When AlAuNi2Sb2 (R3m) is calculated with MACE-MPA-0 (machine-learned potential), the elastic constant C44 is 32.34 GPa.
When the (10-10) surface of AlGa5N6 (P31m) (9.6 Å thick) is calculated with r2SCAN meta-GGA, the ionization energy is 6.17 eV.
When a thin (10-10)-oriented layer of PdTe2 (roughly 10 angstroms thick) is calculated with DFT (PBEsol) (remark: doubtful), the density of states within about 0.2 eV of the Fermi level is 0.293 states/eV per atom.
When Sb substituting for Sn in GeSiCSn (P3m1) (1 in 9) is calculated with PET-OMat-S (machine-learned potential), the substitution energy is 1.05 eV.
When neutral Zr on the Al site in AlZrB4 (Pmmm) (pure-element reservoirs, 24-atom supercell) is calculated with DFT (PBE), the defect formation energy is -2.95 eV.
We ran PET-OMAD-S (machine-learned potential) on ordered TiSi0.5Ge0.5 (C2/m) (remark: without LO-TO splitting) and found that its top optical phonon is 375 cm-1.
When a free-standing 2D crystal of ordered In0.5Ga0.5S (P-3m1) (2L) is calculated with r2SCAN+rVV10, the computed band gap is 2.03 eV.
We ran DFT (PBE) on Rh2Co7Ag3 (P3m1) (remark: doubtful: it includes the strain energy of another functional's geometry) and found that its energy of formation is 0.21 eV/atom.
We ran DFT (PBE) on the (100) surface of FeNi3 (I4/mmm) (3.5 Å thick) and found that its density of states within about 0.2 eV of the Fermi level is 1.259 states/eV per atom, its spin polarisation near the Fermi level is -68.66 % and its largest spin moment on one atom is 2.981 μB.
We ran vdW-DF2 on a neutral O vacancy in Li2NbSbO6 (R-3) (40-atom cell, from the pure elements) (remark: doubtful: it includes the strain energy of another functional's geometry) and found that its defect formation energy is 1.83 eV.
We ran r2SCAN meta-GGA on Al2RuNbTi (I4mm) and found that its computed band gap is 0.00 eV.
We ran DFT-LDA on the (110) surface of MnPtSb (F-43m) (8.8 Å film) and found that its net moment is 1.34 μB/atom.